Calculated properties

compound & case & method & remark & d_Cu–Cu, most-stretched bond, at σ$_{max}$ [Å] & radius of the largest void, to the nearest nucleus, at the highest stress [Å] & largest shear offset between neighbouring atoms at the highest stress [Å] \\
\hline
Bi substituting for Cu at the Σ9 (221)[1-10] symmetric tilt grain boundary in fcc Cu & one Bi atom per 0.39 nm² of boundary, pulled along its normal at 0 K with the lateral lattice held, 80-site bicrystal 5.1 Å across at its narrowest with boundaries 12 Å apart, strain counted from the clean bicrystal's length & r2SCAN & less sure, as a step didn't converge; a rearranged structure's, as it gave way in part first, so it may depend much on the loading steps & 4.60 & 2.5 & 2.2 \\